Computed values

- Hf3Zr2N5 (Cm), neutral N vacancy (site 3 of 5), 30-atom cell, from the pure elements: PET-OMAD-S (machine-learned potential) formation enthalpy 3.76 eV
- Ru3IrCu2Al6 (P4mm, #99), Ru_Al[0] center (site 4 of 6), cell size N_atoms = 48: SG4 D(E) averaged from about 0.4 eV below to about 0.4 eV above EF 0.502 states/eV per atom
- Pd4Cu5 (I4/mmm, #139), (110) surface, 5.7 Å thin film: r²SCAN electron work function 4.69 eV
- Li12As2BiP (Imm2, #44): PBEsol mean P–neighbor distance (11 nearest neighbors) 2.674 Å
- CoCuO3 (R-3, #148), (11-20) surface, 7.2 Å thin film: PBEsol D(E) averaged from about 0.2 eV below to about 0.2 eV above EF 0.747 states/eV per atom, spin polarisation in the vicinity of the Fermi level -16.61 %, maximum atom-resolved spin moment 0.684 μ_B
- La2RhAl4Ge2 (I4/mmm, #139), (100) surface, 4.3 Å thin film: HSE06 (remark: doubtful: it includes the strain energy of another functional's geometry) surface energy per unit area 1.30 J/m²
- Mg2Tl (P-62m, #189), (10-10) surface, 21.1 Å thin film: HSE06 (remark: doubtful: it includes the strain energy of another functional's geometry) surface energy per unit area 0.61 J/m²
- ScHfRhZn (F-43m, #216), V_Rh[0] center, cell size N_atoms = 32: optB86b-vdW D(E) averaged from about 0.4 eV below to about 0.4 eV above EF 0.765 states/eV per atom
- Ta5W6Mo (Immm, #71), V_W[0] center (next to 2 Mo and 6 Ta), cell size N_atoms = 24: HSE03 D(E) averaged from about 0.4 eV below to about 0.4 eV above EF 0.670 states/eV per atom
- Au4SiO4 (P42/n, #86): SevenNet-l3i5+D3(BJ) (machine-learned potential) (remark: doubtful: it relaxed to a cell whose proportions differ from the given one's by over 8%) elastic constant C44 23.06 GPa, Poisson's ratio (Hill) 0.416, longitudinal wave velocity of the polycrystalline aggregate 3.490 km/s, aggregate shear-wave velocity VS 1.320 km/s, θD from the mean sound velocity 183.3 K
- GeS2 (P42/nmc, #137), Ru_Ge center, on 1 of 8 sublattice sites: r2SCAN+rVV10 M_tot per cell 2 μ_B, maximum atom-resolved spin moment 0.952 μ_B
- NiAgCu5 (I4mm, #107), Cu_Ag[0] center, cell size N_atoms = 35: r²SCAN mean outward NN displacement Δr around the defect -0.056 Å, largest host-atom relaxation distance 0.080 Å
- Ti4C2AsP (P-6m2, #187): PET-OMat-S (machine-learned potential) GH 111.1 GPa, modulus of elasticity (Hill average) 274.1 GPa, elastic constant C11 277.6 GPa, elastic constant C12 94.12 GPa, elastic constant C13 125.2 GPa, elastic constant C33 311.0 GPa
- BaMn2Ge2 (I4/mmm), (100) surface, 4.0 Å film: SOGGA D(E) averaged from about 0.2 eV below to about 0.2 eV above EF 0.582 states/eV per atom, spin polarisation in the vicinity of the Fermi level -5.73 %, maximum atom-resolved spin moment 3.145 μ_B
- GeSi4O10 (F222, #22), V_O[0] center (site 3 of 3), 30-atom cell, chemical potentials of the pure elements: HSE06 (remark: doubtful: two programs disagree under PBEsol) formation enthalpy 5.81 eV
- Sc4CoCu3 (P4/mmm, #123), (110) surface, 4.5 Å thin film: r²SCAN D(E) averaged from about 0.2 eV below to about 0.2 eV above EF 0.863 states/eV per atom, spin polarisation in the vicinity of the Fermi level -18.01 %, maximum atom-resolved spin moment 1.172 μ_B
- Ru3Co2Ni (P3m1, #156), (11-20) surface, 5.3 Å thin film: r²SCAN (remark: doubtful) electron work function 4.49 eV
- PdAu5In2 (Pbam), neutral Au vacancy (site 3 of 3), 32-atom cell: HSE03 D(E) averaged from about 0.4 eV below to about 0.4 eV above EF 0.293 states/eV per atom
- CoNiCu6 (R3m): PET-OMat-S (machine-learned potential) bulk modulus K 155 GPa
- CuInSn (F-43m, #216), (110) surface, 17.8 Å thin film: LDA electron work function 4.53 eV
- Sc2Co3Ga (P63/mmc, #194): SOGGA D(E) averaged from about 0.4 eV below to about 0.4 eV above EF 1.238 states/eV per atom
- HfZr2S3Se3 (R3): rVV10 enthalpy of formation -1.50 eV/atom
- IrGe4 (P3121), Cd substituting for Ge (site 2 of 3), 1 in 24: rev-vdW-DF2 D(E) averaged from about 0.4 eV below to about 0.4 eV above EF 0.289 states/eV per atom
- Ti2WMoSe8 (Imm2, #44), Sb_Se center (site 3 of 4), on 1 of 16 sublattice sites: PET-OMat-S (machine-learned potential) (remark: doubtful: it includes the strain energy of another functional's geometry) substitution energy 1.87 eV
- FeCo2Ge2 (Pmma, #51), Au_Co center (11-fold site), on 1 of 12 sublattice sites: PBEsol (remark: doubtful: it relaxed to a cell whose proportions differ from the given one's by over 8%) D(E) averaged from about 0.4 eV below to about 0.4 eV above EF 0.830 states/eV per atom, spin polarisation in the vicinity of the Fermi level -29.59 %, M_tot per cell 15.31 μ_B, maximum atom-resolved spin moment 2.329 μ_B
- Sc4Ru3Ga (R-3m), (10-10) surface, 5.2 Å film: PBEsol theoretical electronic band gap 0.00 eV
- InGaP2 (Cm): DD-r2SCANH theoretical electronic band gap 1.84 eV [measured: InGaP2 (phase not stated): band gap 1.83 eV (p-type layer in tandem cell)]
- CsVP2S7 (C2, #5), Vac_S[0] center (site 4 of 4), cell size N_atoms = 33: GW (G₀W₀@r2SCAN) theoretical largest energy gap near the Fermi level 1.742 eV, theoretical HOMO-LUMO gap 1.742 eV
- NiAs-type AlAs, Cd_Al center, on 1 of 24 sublattice sites: r²SCAN a 3.773 Å, cell length c 5.935 Å, mean dopant–neighbour distance over the 6 closest atoms 2.756 Å, atomic volume change ΔΩ/Ω0 1.240 %
- Mg3IrAu2 (P4/mmm, #123), (110) surface, 8.8 Å thin film: r²SCAN average nearest-neighbor distance ⟨dNN⟩ 2.713 Å, slab thickness between the outermost nuclei 6.884 Å, shortest interatomic distance d_min 2.600 Å
- V11Ru (Immm): PET-MAD-S 1.6 (machine-learned potential) enthalpy of formation -0.13 eV/atom
- HgZnSSe (P2221): PBEsol theoretical electronic band gap 0.15 eV